Computed values

According to PET-OMat-S (machine-learned potential), NiZn3Zr (space group P2_1/m, no. 11) has an E_f of -0.25 eV atom⁻¹.